According to HSE06, the (010) surface of Pb4O2SBr2 in C2/m (6.1 Å film) has a surface energy σ of 0.39 J m-2.
According to MACE-MPA-0 (machine-learned potential), Ta₂NbC₃ in Cmcm, No. 63 has a polycrystalline shear modulus in the Voigt-Reuss-Hill approximation of 206.0 GPa, a modulus of elasticity (Hill average) of 520.9 GPa, a Hill-averaged Poisson ratio of 0.264, a longitudinal sound speed in the polycrystalline material of 7.304 km/s, a polycrystalline transverse sound velocity of 4.135 km/s and a θD^el of 610.5 K.
At the r2SCAN level, the Ni₂Ag₂In₅Bi (112̄0) surface in P3m1, No. 156 (4.5 Å thick layer) shows an electron work function of 4.06 eV.
At the PET-MAD-S 1.6 (machine-learned potential) level, ZnYInGeN₄ in C2, No. 5 shows a volume of 14.0 Å³/atom.
According to r2SCAN, the SrCaAuAl (110) surface in Amm2, No. 38 (6.2 Å thick layer) has a surface energy σ of 0.65 J m-2.
At the r2SCAN level, a neutral Sn vacancy in SnPtO4 in P2/m (24-atom cell, from the pure elements) (remark: doubtful: it includes the strain energy of another functional's geometry) shows a formation energy of 9.00 eV.
At the MS2 level, Si_Ga in GaGeO₃ in P3̄1m, No. 162 (1/6 substitution) shows a theoretical largest eigenvalue gap in the neighborhood of the Fermi level of 2.361 eV and a theoretical energy gap between occupied and unoccupied states of 0.000 eV.
At the Stillinger-Weber (force field) level, ordered ZnSe₀.₂Te₀.₈ in I4̄m2, No. 119 (remark: without LO-TO splitting) shows a maximum zone-center phonon frequency (no LO-TO splitting) of 304 cm⁻¹.
At the TPSS level, the germanium disulfide (010) surface in Fdd2, No. 43 (20.7 Å thick layer) (remark: doubtful: it includes the strain energy of another functional's geometry) shows a surface energy σ of 0.21 J m-2.
According to r2SCAN, the HfTi₅In₆ (001) surface in Immm, No. 71 (6.3 Å thick layer) has a surface energy σ of 1.39 J m-2.
At the PBEsol level, AgZnAsO₄ in I4̄, No. 82 shows an elastic modulus C33 of 42.07 GPa, an elastic modulus C44 of 20.68 GPa, a Hill-averaged Poisson ratio of 0.351, a longitudinal sound speed in the polycrystalline material of 3.667 km/s, a polycrystalline transverse sound velocity of 1.757 km/s and a θD^el of 241.2 K.
At the SevenNet-0 (machine-learned potential) level, the Mg₃Pt₂PdGa₃ (101̄0) surface in P6̄2m, No. 189 (18.1 Å thick layer) shows a surface energy σ of 1.12 J m-2.